## R-stacked bilayer H-MoTe2 along the AbA BcB → AbA CaC sliding path, at -1% biaxial strain, sites lettered from the bottom, anions in capitals
optB86b-vdW results
remark: not checked against measurements; sensitive to the choice of valence shells
shear domain wall energy (Frenkel-Kontorova model): 0.925 eV/nm
tensile DW energy (FK model): 1.475 eV/nm
tensile domain-wall width w from the Frenkel-Kontorova (FK) model: 5.54 nm

## an antiparallel bilayer of SnSe2 sliding from AbC AcB to AbC BaC stacking, under a vertical pressure of 8 GPa, sites lettered from the bottom, anions in capitals
rev-vdW-DF2 results
remark: not checked against measurements; sensitive to the choice of valence shells
shear domain wall energy (Frenkel-Kontorova model): 1.517 eV/nm
tensile DW energy (FK model): 2.457 eV/nm
tensile domain-wall width w from the Frenkel-Kontorova (FK) model: 2.48 nm

## two-quintuple-layer α-In2Se3 slab (tetrahedral sides away from the van der Waals gap) during interlayer slip from AbBcA-BaCcB to AbBcA-CbAaC, at +4% biaxial strain, sites lettered from the bottom, anions in capitals
r2SCAN+rVV10 results
remark: not checked against measurements
shear domain wall energy (Frenkel-Kontorova model): 0.704 eV/nm
tensile DW energy (FK model): 1.286 eV/nm
tensile domain-wall width w from the Frenkel-Kontorova (FK) model: 5.15 nm

## sliding vdW homobilayer of InSe (0° twist, initial stacking AbbA BccB, final stacking AbbA CaaC), under a vertical pressure of 8 GPa, sites lettered from the bottom, anions in capitals
DFT-LDA results
remark: not checked against measurements
shear domain wall energy (Frenkel-Kontorova model): 1.464 eV/nm
tensile DW energy (FK model): 2.452 eV/nm
tensile domain-wall width w from the Frenkel-Kontorova (FK) model: 2.32 nm